We ran MACE-MPA-0 (machine-learned potential) on Ti3Co3Ge2Si (P-62m) (-1.5% biaxial strain in the (0001) plane) and found that its energy relative to the unstrained structure is 2.938 meV atom⁻¹ and its ⟨σ∥⟩ (tension positive) is -2.525 GPa.